DFT results

Q: What does MS1 give for PbAgSeF(101) [P4/nmm] (slab thickness = 11.2 Å)?
A: The ionization potential is 5.05 eV.

Task: estimate the PBEsol result for a neutral Mg vacancy (site 4 of 5) in In₃RhMg₁₂ [P4/mmm] (32-atom cell, μ_i = μ_i(pure element)).
Answer: defect formation energy 0.86 eV

Task: estimate the r2SCAN result for CdPb₄STe₄(112̄0) [R3̄m] (slab thickness = 6.6 Å).
Answer: ionization potential 4.72 eV

Q: What does vdW-DF-cx give for W at the Zn position (site 1 of 3) in α-zinc phosphide (substitution level 1/24) (remark: doubtful: it includes the strain energy of another functional's geometry)?
A: The substitution energy is 2.24 eV.

Q: What does r2SCAN give for a neutral H interstitial in IrZnGa4 [I4/mcm] (24-atom cell)?
A: The density of states within about 0.4 eV of the Fermi level is 0.348 states/eV per atom.

Q: What does PBEsol give for CuAsO₄(110) [I4₁md] (slab thickness = 4.5 Å)?
A: The surface energy is 0.45 J/m².

Task: estimate the HSE06 result for Sb substituting for In in CuAu-ordered CuInS2 [P-4m2] (12.5% Sb).
Answer: calculated widest gap near the Fermi level 1.352 eV and calculated gap between filled and empty levels 1.352 eV
Experiment gives undoped CuInS2 (chalcopyrite, I-42d) a band gap of 1.55 eV (direct).

Task: estimate the r2SCAN+D4 result for Ga at the Zn position (site 3 of 3) in Zn₃Cd₂MgTe₆ [Pm] (substitution level 1/12) (remark: doubtful: it includes the strain energy of another functional's geometry).
Answer: substitution energy 1.14 eV

Task: estimate the HSE06 result for IrRu₂Si₃(110) [P4/mmm] (slab thickness = 8.3 Å) (remark: doubtful).
Answer: density of states within about 0.2 eV of the Fermi level 0.161 states/eV per atom

Task: estimate the PBEsol result for the (11-20) surface of BaRh2Sb [R-3m] (6.7 Å film).
Answer: density of states within about 0.2 eV of the Fermi level 0.578 states/eV per atom

Task: estimate the HSE06 result for P at the Se position (site 7 of 8) in Zn₃Cd₂Mg₃Se₈ [Pm] (substitution level 1/16).
Answer: calculated widest gap near the Fermi level 1.543 eV, calculated gap between filled and empty levels 0.000 eV, net spin moment of the cell 1 μB and largest spin moment on one atom 0.288 μB

Task: estimate the rev-vdW-DF2 result for RhLaSi₂(001) [Cmcm] (slab thickness = 4.2 Å).
Answer: work function 4.05 eV